Computed values

Fr2TlIn3Cl6 [Amm2]; optB88-vdW (remark: doubtful: it includes the strain energy of another functional's geometry); enthalpy of mixing ΔH_mix from the I4/mmm end members FrTl2Cl3 and FrIn2Cl3 -1.876 meV/atom